Calculated properties

According to rev-vdW-DF2, outward diffusion of O at the stepped Ru(10-15) surface (the most weakly bound atom of an adsorbed layer of 14.8 O atoms/nm² (15 per cell), with the others left on the surface, from its most stable site 2.15 to 4.3 Å deep to that up to 2.15 Å deep) (remark: not checked against measurements) has an E_a (overall, without ZPE) of 1.46 eV, a ZPE(TS) − ZPE(IS) of -0.04 eV and a ν_0(300 °C) of 9.3e+12 s⁻¹.

According to r2SCAN+rVV10, the band of the skeletal bend at N bonded to two C and two Ir (mixed with the antisymmetric Ir-N stretch of N bonded to two C and two Ir; skeletal bend at Ir bonded to 9 Ir and N; the 2nd highest in wavenumber of 3 such; one mode per cell) at the reacting site before the step NMe2* + H* → HNMe2 (earlier: HNMe2 dissociates at a bond to H) on Ir(111) (clean) (1.0 nm² cell) has a relative contribution of the named vibration to the band of 42 %.

At the BEEF-vdW on rev-vdW-DF2 geometries level, an ordered monolayer of the thiol C12H26S (R-SH → RS* + ½ H2, R = dodecyl) on unpassivated (001) face of β-Mo₂N (5.54 molecules per nm², 1 per cell) (remark: not checked against measurements; r2SCAN+rVV10's magnetism here may be an artefact; the uncoated surface has a lower, rebuilt form) shows an energy of reaction per attached molecule starting from the unfunctionalised substrate and the gas (negative if downhill) of -2.25 eV.

At the ωB97M-V//ωB97X-D3(BJ) level, the reactant complex of the gas-phase reaction Ru(C2H5)Cp(CO)2 + Si(O)(OSiH3)2 → Ru(OSi(OSiH3)2(CH2CH3))Cp(CO)2 (singlet; second reactant: a molecular model of a silanone, which is an Si=O; surface modeled: silica) (remark: not checked against measurements) shows an enthalpy at 298 K with respect to the infinitely separated reactants of -49.9 kJ/mol.

At the HSE06 on r2SCAN geometries level, 90° Shockley partial dislocation with an Ge interstitial in cubic Si (space group Fd3̄m, #227) (Burgers vector 1/6⟨112⟩, line along ⟨110⟩, glide plane (111), core structure: glide set, with the single-period reconstruction, one defect per 15.4 Å of line) (remark: the same calculation in r2SCAN missed its lab check; the clean core has a lower form, which was corrected for) shows an E_b to the dislocation (E_b > 0 attractive), E_F at midgap, q_core = 0, q_bulk = +2 of 2.02 eV, a defect–dislocation interaction energy at defect charge q = 0, with attraction counted as positive of 2.13 eV and a defect–dislocation interaction energy at defect charge q = -1, with attraction counted as positive of 2.47 eV.

At the optB86b-vdW on r2SCAN geometries level, Sb migration by the interstitial mechanism in TiAlN2 (space group I41/amd) (an ordered alloy) (remark: not checked against measurements) shows an E_m along [100] of 2.50 eV, an in-plane migration barrier, (001) plane of 2.64 eV, an activation energy for migration in three dimensions of 2.91 eV, a transition-state solution energy of Sb, highest saddle, vs. elemental bulk Sb of 16.37 eV, a relative energy of the true interstitial configuration, referenced to the most stable configuration with the atom on a host site of 1.42 eV and an E_m for the direct interstitial mechanism, solute never residing on a host site of 1.08 eV.

At the r2SCAN+rVV10 level, cation-codoped polar orthorhombic ZrO₂ containing Y (9.38% of cation sites) and V (9.38% of cation sites) (stress-free, one quasi-random Zr26Y3V3O64 cell, uniform polarization reversal with oxygen crossing the cation planes, through Pbcm) (remark: not checked against measurements; the polar phase is strongly distorted) shows a ferroelectric switching energy barrier of 98.4 meV per formula unit, an energy of the switched state referenced to the as-built state, dopants staying on the same sites of 10.3 meV per formula unit and a half the switched polarization along c of 81.9 μC/cm2.

According to DFT (r2SCAN), the recoil ejection of F from the surface of pristine W(110) after an uptake of 28.3 F atoms nm⁻² (kick along the outward normal to the F atom, which has 1 F-W bond to the surface and is outermost, 0.85 nm² cell at 0 K) (remark: this method missed its lab check on differences between elements' cohesive energies) has a vertical dissociation energy for removing a neutral fluorine atom at fixed geometry of 6.42 eV.

According to RPBE//r2SCAN+rVV10, the reaction In(CH3)3(g) → In(CH3)2* + CH3* (dissociative adsorption) at the two atoms of one dimer (bare As and bare As) on clean InAs(001) with the β2(2×4) reconstruction (the dimer is a top one, 2.96 nm² cell) (remark: not checked against measurements) has an adsorption energy prior to reaction, negative for binding of 0.14 eV and a product energy referenced to the separated reactants of -0.57 eV.

At the HSE06 on r2SCAN+rVV10 geometries level, sphalerite-type AlN with Ca and Sn occupying 8.33% and 8.33% of the cation sublattice, respectively (stress-free, one quasi-random Al40Ca4Sn4N48 cell) (remark: not checked against measurements) shows a valence band edge relative to the wurtzite VBM, with levels aligned at the anions of 0.10 eV and a conduction band minimum relative to that of the wurtzite phase, anion-aligned of -0.12 eV.

According to r2SCAN+rVV10, the ligand transfer O* + CF4 → O-CF3* + F*, which hands F to a top Hf atom (originally bonded to 5 O) on clean amorphous HfO₂ surface (1.19 nm² cell) (remark: one patch of a glass that a learned potential made) has a ZPVE correction to the activation barrier from the adsorbed state of -0.03 eV, a difference in zero-point vibrational energy between the transition state and the separated reactants of -0.01 eV, a zero-point vibrational energy correction to the adsorption energy before reaction of 0.02 eV and a ZPE correction to the reaction energy (separated reactants → product) of 0.03 eV.

At the RPBE//r2SCAN+rVV10 level, the removal of one surface atom as H2O(g) on (11̄02)-oriented α-Al₂O₃ with 1.6 HF/nm² adsorbed on a previously adsorbate-free surface (1.22 nm² cell) (remark: not checked against measurements; an upper bound) shows a lowest-energy removal cost among the sites examined, any ligands taken off the surface of 1.78 eV.